{"formula": "Ir-Rh compound Ir3Rh2", "sg": "I4/mmm, No. 139", "case": "(1 1 0) surface, 7.6-Å-thick slab", "xc": "r2SCAN", "E_vac − EF [eV]": 5.46}
{"formula": "KZrTe2", "case": "(11-20) film, about 8 Å thick (on the ordered crystal's own axes), with Rb for the outermost K", "xc": "PBEsol", "E_vac − EF [eV]": 3.24}
{"formula": "HfNb6Mo2", "case": "(001) film, about 9 Å thick (on the ordered crystal's own axes)", "xc": "PBEsol+SOC", "E_vac − EF [eV]": 3.68}
{"formula": "In-Ga-Bi compound In6Ga2Bi", "sg": "C2/m, No. 12", "case": "(0 1 0) surface, 7.0-Å-thick slab", "xc": "r2SCAN", "E_vac − EF [eV]": 4.01}
{"formula": "Gd2CoAl4Ge2", "sg": "I4/mmm", "case": "(101) surface, 8.0 Å film", "xc": "r2SCAN", "E_vac − EF [eV]": 3.89}
{"formula": "Eu-Ga compound EuGa", "sg": "C2/m, No. 12", "case": "(0 0 1) surface, 10.5-Å-thick slab", "xc": "HSE06", "E_vac − EF [eV]": 2.77}
{"formula": "barium magnesium aluminum arsenide Ba2MgAl2As4", "sg": "C2/m, No. 12", "case": "(0 1 0) surface, 6.1-Å-thick slab", "xc": "PBEsol", "remark": "doubtful: the cell's symmetry or starting geometry may have kept it from a lower structure", "E_vac − EF [eV]": 3.47}
{"formula": "lanthanum iridium gallium germanide LaIr2GaGe", "sg": "P4/nmm, No. 129", "case": "(1 0 0) surface, 12.6-Å-thick slab", "xc": "PBEsol", "E_vac − EF [eV]": 3.86}